First-principles data

transition-state theory on optB88-vdW//r2SCAN+rVV10 predicts that tetrakis(ethylmethylamido)hafnium adsorbed on TiN(111) capped with a complete F layer in place of the next N layer (in-plane cell area 0.93 nm²) (remark: not checked against measurements; crowded by its periodic images) has an Arrhenius activation energy of molecular desorption at 250 °C of 1.18 eV, a log10 of the rate constant for non-dissociative desorption in s⁻¹ at 150 °C of 5.3, a log10 of the rate constant for non-dissociative desorption in s⁻¹ at 250 °C of 8.0, a log10 of the rate constant for non-dissociative desorption in s⁻¹ at 350 °C of 9.8 and a log10 of the rate constant for non-dissociative desorption in s⁻¹ at 450 °C of 11.1. transition-state theory on r2SCAN+rVV10 predicts that (cyclopentadienyl)tris(dimethylamido)hafnium adsorbed on a full inhibitor layer of benzenethiol (bound by PhSH → C6H5S* + ½ H2; 2.0 per nm²), less one molecule per cell, on bare W(110) surface (in-plane cell area 1.48 nm²) (remark: not checked against measurements; with estimated vibrations) has an Arrhenius activation energy of molecular desorption at 250 °C of 2.48 eV, a log10 A (s⁻¹), molecular desorption, 250 °C of 24.0, a log10 of the rate constant for non-dissociative desorption in s⁻¹ at 150 °C of -5.5, a log10 of the rate constant for non-dissociative desorption in s⁻¹ at 250 °C of 0.1 and a log10 of the rate constant for non-dissociative desorption in s⁻¹ at 350 °C of 4.0. transition-state theory on rev-vdW-DF2//r2SCAN+rVV10 gives HfCl4 adsorbed on a full inhibitor layer of (dimethylamino)dimethyl(octyl)silane (bound by SiMe2(nOct)(NMe2) + H* → SiC10H23* + C2H7N; 2.8 per nm²), less one molecule per cell, on a-SiO₂ with a surface OH coverage of 4.1 per nm² (in-plane cell area 1.45 nm²) (remark: not checked against measurements; one patch of a glass that a learned potential made; the reference layer relaxed to a lower form; the slab has a lower form; with estimated vibrations) an Arrhenius activation energy of molecular desorption at 250 °C of 0.72 eV, a log10 of the rate constant for non-dissociative desorption in s⁻¹ at 150 °C of 8.8, a log10 of the rate constant for non-dissociative desorption in s⁻¹ at 250 °C of 10.5 and a log10 of the rate constant for non-dissociative desorption in s⁻¹ at 350 °C of 11.6. transition-state theory on ωB97M-V//r2SCAN+rVV10 gives H2O adsorbed on a full inhibitor layer of butyltrihydroxysilane (bound by Si(nBu)(OH)3 + OH* → SiC4H11O3* + H2O; 4.2 per nm²) on a-HfO₂ with a surface OH coverage of 6.7 per nm² (in-plane cell area 1.19 nm²) (remark: r2SCAN+rVV10 missed its lab check on layers' densities and losses; one patch of a glass that a learned potential made; the reference surface relaxed to a lower form) an Arrhenius activation energy of molecular desorption at 250 °C of 0.74 eV, a log10 of the rate constant for non-dissociative desorption in s⁻¹ at 150 °C of 7.5, a log10 of the rate constant for non-dissociative desorption in s⁻¹ at 250 °C of 9.2, a log10 of the rate constant for non-dissociative desorption in s⁻¹ at 350 °C of 10.4 and a log10 of the rate constant for non-dissociative desorption in s⁻¹ at 450 °C of 11.2. transition-state theory on rev-vdW-DF2//r2SCAN+rVV10 predicts that HfCl4 adsorbed on a full inhibitor layer of 1,2-ethanedithiol (bound by ethanedithiol → C2H5S2* + ½ H2; 3.2 per nm²), less one molecule per cell, on bare Ru(0001) surface (in-plane cell area 1.57 nm²) (remark: not checked against measurements; with estimated vibrations) has an Arrhenius activation energy of molecular desorption at 250 °C of 2.42 eV, a log10 of the rate constant for non-dissociative desorption in s⁻¹ at 150 °C of -11.2, a log10 of the rate constant for non-dissociative desorption in s⁻¹ at 250 °C of -5.7 and a log10 of the rate constant for non-dissociative desorption in s⁻¹ at 350 °C of -2.0. transition-state theory on optB88-vdW//r2SCAN+rVV10 predicts that HfCl4 adsorbed on a full inhibitor layer of bis(dimethylamino)dimethylsilane (bound by SiMe2(NMe2)2 + H* → SiC4H12N* + C2H7N; 2.0 per nm²), less one molecule per cell, on native oxide of molybdenum, modeled as amorphous MoO₃ with 4.1 OH per nm² (in-plane cell area 1.46 nm²) (remark: not checked against measurements; one patch of a glass that a learned potential made; with estimated vibrations) has an Arrhenius activation energy of molecular desorption at 250 °C of 1.28 eV, a log10 of the rate constant for non-dissociative desorption in s⁻¹ at 150 °C of 2.5, a log10 of the rate constant for non-dissociative desorption in s⁻¹ at 250 °C of 5.5 and a log10 of the rate constant for non-dissociative desorption in s⁻¹ at 350 °C of 7.4. transition-state theory on optB88-vdW//r2SCAN+rVV10 gives bis(cyclopentadienyl)ruthenium adsorbed on amorphous Al2O3 with 7.2 F per nm² (1.11 nm² cell) (remark: not checked against measurements; one patch of a glass that a learned potential made; the slab has a lower form) an Arrhenius activation energy of molecular desorption at 250 °C of 0.96 eV, a log10 of the rate constant for non-dissociative desorption in s⁻¹ at 150 °C of 5.2, a log10 of the rate constant for non-dissociative desorption in s⁻¹ at 250 °C of 7.4, a log10 of the rate constant for non-dissociative desorption in s⁻¹ at 350 °C of 8.9 and a log10 of the rate constant for non-dissociative desorption in s⁻¹ at 450 °C of 9.9. transition-state theory on optB88-vdW//r2SCAN+rVV10 predicts that Mo(CO)6 adsorbed on a full inhibitor layer of butyltrihydroxysilane (bound by Si(nBu)(OH)3 → SiC4H11O3* + ½ H2; 5.2 per nm²), less one molecule per cell, on bare Mo(110) (1.54 nm² cell) (remark: not checked against measurements; the reference layer relaxed to a lower form; with estimated vibrations) has an Arrhenius activation energy of molecular desorption at 250 °C of 0.54 eV, a log10 of the rate constant for non-dissociative desorption in s⁻¹ at 150 °C of 10.0, a log10 of the rate constant for non-dissociative desorption in s⁻¹ at 250 °C of 11.2 and a log10 of the rate constant for non-dissociative desorption in s⁻¹ at 350 °C of 12.1. transition-state theory on rev-vdW-DF2//r2SCAN+rVV10 predicts that bis(acetylacetonato)dicarbonylruthenium adsorbed on bare Cu(111) surface (in-plane cell area 1.48 nm²) (remark: this method missed its lab check on desorption; the adsorbed molecule has a nearly broken bond) has an Arrhenius activation energy of molecular desorption at 250 °C of 1.10 eV, a log10 of the rate constant for non-dissociative desorption in s⁻¹ at 150 °C of 5.4, a log10 of the rate constant for non-dissociative desorption in s⁻¹ at 250 °C of 7.9, a log10 of the rate constant for non-dissociative desorption in s⁻¹ at 350 °C of 9.6 and a log10 of the rate constant for non-dissociative desorption in s⁻¹ at 450 °C of 10.8. transition-state theory on optB88-vdW//r2SCAN+rVV10 gives tris(acetylacetonato)ruthenium adsorbed on hydroxylated monoclinic ZrO₂(1̄11) with 4.5 bridging OH nm⁻² (in-plane cell area 1.33 nm²) (remark: not checked against measurements; a lower, reacted state exists) an Arrhenius activation energy of molecular desorption at 250 °C of 1.38 eV, a log10 of the rate constant for non-dissociative desorption in s⁻¹ at 150 °C of 4.2, a log10 of the rate constant for non-dissociative desorption in s⁻¹ at 250 °C of 7.3, a log10 of the rate constant for non-dissociative desorption in s⁻¹ at 350 °C of 9.4 and a log10 of the rate constant for non-dissociative desorption in s⁻¹ at 450 °C of 11.0. transition-state theory on optB88-vdW//r2SCAN+rVV10 gives MoF6 adsorbed on bare WC(0001), ending in W (0.88 nm² cell) (remark: not checked against measurements) an Arrhenius activation energy of molecular desorption at 250 °C of 2.57 eV, a log10 of the rate constant for non-dissociative desorption in s⁻¹ at 150 °C of -14.8, a log10 of the rate constant for non-dissociative desorption in s⁻¹ at 250 °C of -8.9, a log10 of the rate constant for non-dissociative desorption in s⁻¹ at 350 °C of -5.0 and a log10 of the rate constant for non-dissociative desorption in s⁻¹ at 450 °C of -2.1. transition-state theory on optB88-vdW//r2SCAN+rVV10 predicts that RuO4 adsorbed on amorphous InGaZnO4 with 6.9 OH per nm² (1.16 nm² cell) (remark: not checked against measurements; one patch of a glass that a learned potential made; the slab has a lower form) has an Arrhenius activation energy of molecular desorption at 250 °C of 0.72 eV, a log10 of the rate constant for non-dissociative desorption in s⁻¹ at 150 °C of 8.3, a log10 of the rate constant for non-dissociative desorption in s⁻¹ at 250 °C of 10.0, a log10 of the rate constant for non-dissociative desorption in s⁻¹ at 350 °C of 11.1 and a log10 of the rate constant for non-dissociative desorption in s⁻¹ at 450 °C of 11.9.